First-principles data

## Ni₂GeSi (010) surface (space group P2₁/m), slab thickness = 8.5 Å
DFT (PBEsol) results
surface energy: 1.91 J/m²

## Pr (space group P63/mmc), (0001) surface, 5.6 Å film
PET-OMat-S (machine-learned potential) results
surface energy: 0.57 J/m²